Task: estimate the r2SCAN result for LiPd4HgP [P4/mmm].
Answer: mean Bader charge (Li) 0.87 e, mean Bader charge (Pd) -0.17 e, mean Bader charge (Hg) -0.25 e and mean Bader charge (P) 0.05 e

Task: estimate the r2SCAN result for Th₆Cd₇ [Pbam].
Answer: mean Bader charge (Th) 0.69 e and mean Bader charge (Cd) -0.59 e

Task: estimate the r2SCAN result for Tm₃Ni₇B₂ [P6₃/mmc].
Answer: mean Bader charge (Tm) 1.46 e, mean Bader charge (Ni) -0.53 e and mean Bader charge (B) -0.35 e

Q: What does r2SCAN give for CuMg7O8 [P4/mmm]?
A: The mean Bader charge (Cu) is 1.10 e, the mean Bader charge (Mg) is 1.74 e and the mean Bader charge (O) is -1.66 e.